Simulation summary

LiCaNpN3 [P21/m]
functional: r2SCAN shifted to the HSE06 gap
refractive index at long wavelengths: 2.55
electronic permittivity: 6.49
refractive index at 589 nm: 2.78
birefringence at long wavelengths: 0.466
birefringence at 589 nm: 0.652
onset of direct absorption at 1 per μm: 2.56 eV

TaNb₆Ru [I4/mmm]
functional: r2SCAN
absorption of a small sphere in water (400 to 700 nm): 11 μm²/μm³
absorption of a small sphere in water (700 to 1350 nm): 3.2 μm²/μm³

HgHI [C2]
functional: r2SCAN+rVV10 shifted to the HSE06 gap
refractive index at long wavelengths: 2.34
electronic permittivity: 5.46
refractive index at 589 nm: 2.59
birefringence at long wavelengths: 0.369
birefringence at 589 nm: 0.582
Abbe number: 5.5

nickel monoboride [I4₁/amd]
functional: r2SCAN
quadrupole coupling size (B): 0.641 MHz
highest NQR line (B): 0.332 MHz

Na₂CaCeBr₈ [P2/m]
functional: r2SCAN+rVV10 shifted to the HSE06 gap
refractive index at 589 nm (at 36° from c): 2.12
refractive index at 589 nm (along b): 2.25
refractive index at 589 nm (at 33° from a): 2.45

La₄SiTe₃ [P2/c]
functional: r2SCAN+rVV10
plasma frequency: 3.00 eV
rms Fermi velocity: 5.10 ×10⁵ m/s
resistivity times mean free path: 29.5 ×10⁻¹⁶ Ω m²
lowest plasma frequency: 2.59 eV
highest plasma frequency: 3.43 eV
resistivity times mean free path along best axis: 23.8 ×10⁻¹⁶ Ω m²

CsCuRu2O8 [R-3]
functional: HSE06
calculated least direct gap: 0.43 eV

MgTi₂O₄ [P1]
functional: r2SCAN+U
elastic constant (C44): 83.4 GPa
elastic constant (C55): 79.5 GPa
elastic constant (C66): 24.2 GPa
elastic constant (C14): -0.3 GPa
elastic constant (C15): -0.2 GPa
elastic constant (C16): 1.9 GPa